First-principles data

Compound	Symmetry	Case	Functional	Remark	Result
CoSi2	Fm-3m, #225	Ta_i	PBEsol on r2SCAN geometries	not checked against measurements	solution energy of Ta relative to bulk Ta 0.26 eV
densified form of amorphous SiO2	-	one Xe atom, at one cell's lowest site, centred 2.69 Å from the nearest atom of the undisturbed glass, closest contact Xe to O 3.01 Å	rev-vdW-DF2 on r2SCAN+rVV10 geometries	not checked against measurements; the glass is a bond-switching model	solution energy (relative to the free gas, negative if bound) 0.88 eV
Ni3Si	Pm-3m, #221	O_i, most stable site, O next to 1 Si and 3 Ni, O taken from O2 gas	r2SCAN+rVV10 on rescaled r2SCAN geometries	not checked against measurements	dissolution energy neglecting zero-point vibrations 0.94 eV; dissolution energy with r2SCAN zero-point correction 1.01 eV
Pt	Fm-3m, #225	O_i, most stable site, O next to 4 Pt, O taken from H2O with release of H2	r²SCAN	this method missed its lab check on heats of solution; run without spin, though r2SCAN would give the crystal moments	dissolution energy neglecting zero-point vibrations 3.94 eV; solution energy E_sol including zero-point energy 3.74 eV
TiB2	P6/mmm	H trapped at a vacancy of Ti, H next to 1 B, including the vacancy's formation, H taken from H2 gas, removed Ti referred to the pure element	RPBE on rescaled r2SCAN geometries	not checked against measurements	dissolution energy neglecting zero-point vibrations 5.40 eV; dissolution energy with r2SCAN zero-point correction 5.47 eV
TiAl3	I4/mmm, #139	one B atom captured by the Al monovacancy, the lowest of the inequivalent Al sites, B next to 4 Ti and 8 Al, including the vacancy's formation, B taken from α-rhombohedral B, removed Al referred to the pure element	PBEsol on rescaled r2SCAN geometries	not checked against measurements	dissolution energy neglecting zero-point vibrations 1.65 eV
amorphous SiBCN with 8 at.% H (Si28B24N54C8H10 model)	-	one Ar atom, at one cell's lowest site, centred 3.13 Å from the nearest atom of the undisturbed glass, closest contact Ar to H 3.15 Å	rev-vdW-DF2 on r2SCAN+rVV10 geometries	not checked against measurements; the glass is a bond-switching model; bonds of the glass change; counted from a lower form of the glass	solution energy (relative to the free gas, negative if bound) -0.25 eV
vitreous HfO2	-	one H2O molecule, at one cell's lowest site, centred 2.21 Å from the nearest atom of the undisturbed glass, closest contact H to O 1.47 Å	r2SCAN on r2SCAN+rVV10 geometries	not checked against measurements; a learned potential made the glass; bonds of the glass change; for the intact gas, which may also react with the glass	solution energy (relative to the free gas, negative if bound) -0.30 eV
TiSi2	Fddd	Ag on Si's site	optB86b-vdW on r2SCAN geometries	not checked against measurements	dissolution energy of Ag with elemental bulk Ag and Si as reference states 2.23 eV
Ni3Al	Pm-3m, #221	one F atom captured by the Ni monovacancy, F next to 1 Al and 2 Ni, including the vacancy's formation, F taken from F2 gas, removed Ni referred to the pure element	r2SCAN+rVV10 on rescaled r2SCAN geometries	not checked against measurements; run without spin, though r2SCAN would give the crystal moments	dissolution energy neglecting zero-point vibrations 0.00 eV; dissolution energy with r2SCAN zero-point correction 0.01 eV
additional Na atom in phosphosilicate glass (PSG) containing one P atom for every eight Si atoms	-	charge +1, Fermi level at mid-gap, mean over cells' lowest sites	PBEsol on r2SCAN geometries	not checked against measurements; the glass is a bond-switching model	solution energy relative to bulk Na -1.90 eV; dissolution energy with respect to a free Na atom -3.06 eV
Ti2N	P42/mnm	Au on N's site	r²SCAN	not checked against measurements	solution energy of Au relative to bulk Au and N2 8.21 eV
hydrogenated amorphous silicon carbonitride (SiCN:H) with 21% H (modelled as Si46N32C26H28)	-	one Kr atom, at one cell's lowest site, centred 2.54 Å from the nearest atom of the undisturbed glass, closest contact Kr to H 2.60 Å	PBE0-D3(BJ) on r2SCAN+rVV10 geometries	not checked against measurements; the glass is a bond-switching model	solution energy (relative to the free gas, negative if bound) -0.35 eV
amorphous Al3O3N	-	one H2 molecule, at one cell's lowest site, centred 2.21 Å from the nearest atom of the undisturbed glass, closest contact H to Al 2.21 Å	r2SCAN on r2SCAN+rVV10 geometries	not checked against measurements; a learned potential made the glass; for the intact gas, which may also react with the glass	solution energy (relative to the free gas, negative if bound) 0.47 eV
Ta2C	P-3m1	Ag on Ta's site, rich limits set by the pure elements or spontaneous vacancies, ignoring other compounds	r²SCAN	not checked against measurements	solution energy of Ag under Ta-rich conditions, relative to bulk Ag 4.03 eV; solution energy of Ag under C-rich conditions, relative to bulk Ag 2.93 eV
Au	Fm-3m	H trapped at a vacancy, H next to 3 Au, including the vacancy's formation, H taken from H2 gas	RPBE on rescaled r2SCAN geometries	not checked against measurements	dissolution energy neglecting zero-point vibrations 0.99 eV; dissolution energy with r2SCAN zero-point correction 1.01 eV
additional copper atom in the amorphous Al2SiO5 matrix	-	charge 0, mean over cells' lowest sites	PBEsol on r2SCAN geometries	not checked against measurements; a learned potential made the glass	solution energy relative to bulk Cu 2.75 eV; dissolution energy with respect to a free Cu atom -1.32 eV
Ta2N	P-31m	Ru on N's site, the lowest of the inequivalent sites, rich limits set by the pure elements or spontaneous vacancies, ignoring other compounds	r²SCAN	not checked against measurements	solution energy of Ru under Ta-rich conditions, relative to bulk Ru 4.34 eV; solution energy of Ru under N-rich conditions, relative to bulk Ru 7.42 eV
TiN	Fm-3m, #225	Al_i	optB86b-vdW on r2SCAN geometries	not checked against measurements	solution energy of Al relative to bulk Al 7.88 eV
OSG (SiCOH) with a Si-CH2-Si to Si-O-Si ratio of 1:3 (Si32C16O48H32 cell)	-	one CH4 molecule, at one cell's lowest site, centred 2.9 Å from the nearest atom of the undisturbed glass, closest contact H to H 2.57 Å	r2SCAN+rVV10	not checked against measurements; the glass is a bond-switching model	solution energy (relative to the free gas, negative if bound) -0.31 eV; E_sol(with ZPE) − E_sol(without ZPE) 0.03 eV
copper interstitial in amorphous hydrogenated silicon, 10 at.% hydrogen	-	charge -1, Fermi level at mid-gap, mean over cells' lowest sites	PBEsol on r2SCAN geometries	not checked against measurements; a learned potential made the glass; the glass settled further in some cells	solution energy relative to bulk Cu 0.28 eV; dissolution energy with respect to a free Cu atom -3.79 eV
Pd	Fm-3m, #225	S_i, most stable site, S next to 6 Pd, S taken from S2 gas	PBEsol on rescaled r2SCAN geometries	not checked against measurements; run without spin, though r2SCAN would give the crystal moments	dissolution energy neglecting zero-point vibrations -0.56 eV; dissolution energy with r2SCAN zero-point correction -0.51 eV
vitreous Al2O3	-	one Kr atom, at one cell's lowest site, centred 2.25 Å from the nearest atom of the undisturbed glass, closest contact Kr to O 2.58 Å	r2SCAN+rVV10	not checked against measurements; a learned potential made the glass	solution energy (relative to the free gas, negative if bound) 1.66 eV; E_sol(with ZPE) − E_sol(without ZPE) 0.02 eV
an extra Ru atom in organosilicate glass (SiCOH) with one methyl group to three Si	-	charge -1, Fermi level at mid-gap, mean over cells' lowest sites	r2SCAN+rVV10 on r2SCAN geometries	not checked against measurements; the glass is a bond-switching model	solution energy relative to bulk Ru 6.12 eV; dissolution energy with respect to a free Ru atom -0.55 eV